Simulation summary

α-cristobalite SiO2(101) with 4.9 single silanols per nm², reaction O-Ni(dmamp)* + H2O → O-Ni(OH)* + Hdmamp (co-reactant's ligand exchange; following O-H* + Ni(dmamp)2 → O-Ni(dmamp)* + Hdmamp; the grafted Ni is bonded to one O and one OH of the surface; dmamp = 1-dimethylamino-2-methyl-2-propoxo), 1.63 nm² cell by RPBE//r2SCAN+rVV10 (remark: not checked against measurements; its electronic state is in doubt; the reference surface isn't in its lowest form; the reference surface relaxed to a lower form) -> pre-reaction adsorption energy, negative when bound -0.35 eV, overall reaction energy, from separated reactants to separated products 0.54 eV, best-site reaction energy including product desorption, from separated reactants to separated products (best of the sites found) 0.29 eV, energy of reaction from isolated reactants to adsorbed products, before any product desorbs 0.07 eV